Calculated properties

Crystal	Symmetry	System	Theory	Remark	Conduction band minimum below the vacuum level [eV]	observed
InN	-	(11-20)-oriented slab, around 7 angstroms thick, outermost indium swapped out for aluminum	PBEsol	-	4.4	-
(100)-oriented ordered Ga0.5Al0.5N surface	Pmn21	4.7 Å thick	HSE06@PBE	-	3.4	-
ordered GaSe0.75S0.25	Cm	nanosheet, 1L	LDA	doubtful	4.0	-
HfO2	Pca21	(100) surface, 7.8 Å film	PBEsol	-	3.2	HfO2 (phase not stated): electron affinity = 2.7 eV
(100)-oriented In2S2Se surface	C2	19.8 Å thick	PBE	-	5.5	-
(110)-oriented LuNbO4 surface	I41/amd	10.1 Å thick	r2SCAN	-	3.5	-
LiNbO3	-	(10-11)-oriented slab, around 9 angstroms thick, outermost oxygen swapped out for selenium	LDA	-	4.8	-
Sc3Sb3Se2STe6	-	nanosheet	RPBE	doubtful	3.2	-